First-principles data

## monoclinic ZnCu2GeTe3S (Cm, monoclinic)
hybrid DFT (HSE06) results
calculated energy band gap: 0.60 eV

## M′-type TaNdO4
hybrid DFT (HSE06) results
remark: 4f levels left out
calculated energy band gap: 5.59 eV